Computed values

4H-CSi (P63mc), sodium at an interstitial site, lowest-energy state along the hop path
functional: HSE06
remark: not checked against measurements
Ω_rel for q = +1 with E_F at the valence-band maximum: 10.9 Å^3
relaxation volume in charge state +1 with the Fermi level at the conduction band minimum: 11.3 Å^3